| Formula | Case | Method | Result |
|---|---|---|---|
| the transition state in the aqueous cleavage of the Hf-N bond of Hf(OH)3-NH2 (a cluster model of the oxidised surface of a nitride of Hf) by acid hydrolysis with H3O⁺ | 3 further explicit waters, etchant at 1 mol/L, hydrolysis; at this point: Hf-N breaks | ωB97M-V/SMD//B3LYP-D4 | Hf-N Wiberg bond order (bond to the leaving group) 0.12 |
| TS2 for the aqueous HCl cleavage of the Hf-N bond in the HfF₃-NHHf(OH)₃ cluster modelling an oxidized Hf nitride surface | 3 further explicit waters, etchant at 1 mol/L, its parts already together, a path on which the metal first binds the new group; at this point: Hf-N breaks | ωB97M-V/SMD//B3LYP-D4 | Hf-N Wiberg bond order (bond to the leaving group) 0.06; intrinsic atomic orbital charge on the central Hf 1.81 e; intrinsic atomic orbital charge on the leaving N -0.97 e |